First-principles data

HISS gives V<sub>Si</sub>-H<sub>i</sub> in alpha-quartz SiO<sub>2</sub> (No. 154) (total magnetic moment 2 μB for q = +1 and 1 μB for q = 0) (remark: such values missed their lab check) a reorganisation energy λ for q = +1, starting at the q = 0 equilibrium geometry of 2.83 eV and a reorganisation energy λ for q = 0, starting at the q = +1 equilibrium geometry of 4.38 eV.